Computed values

Cr₃Cs₄Fe₂Li₃O₁₆ [P3] (element: Fe) was studied in PBEsol+U+V, where its average linear-response Hubbard U equals 7.00 eV, its mean extended Hubbard parameter V for metal–ligand pairs (linear response) equals 1.76 eV and its fraction of d character at the top of the valence band in PBEsol+U+V equals 14 %.

Cs₃NiO₃ [P-1] (element: Ni) was studied in PBEsol+U+V, where its average linear-response Hubbard U equals 7.31 eV, its mean extended Hubbard parameter V for metal–ligand pairs (linear response) equals 1.51 eV and its fraction of d character at the top of the valence band in PBEsol+U+V equals 10 %.

Within PBEsol+U+V, FeSbO4 [Cmmm] (element: Fe) is found to have an average linear-response Hubbard U of 6.39 eV, a mean extended Hubbard parameter V for metal–ligand pairs (linear response) of 1.24 eV and a fraction of d character at the top of the valence band in PBEsol+U+V of 8 %.

Within PBEsol+U+V, Cu₆O₈Pb [Fm-3m] (element: Cu) is found to have an average linear-response Hubbard U of 9.68 eV, a mean extended Hubbard parameter V for metal–ligand pairs (linear response) of 1.13 eV and a fraction of d character at the top of the valence band in PBEsol+U+V of 14 %.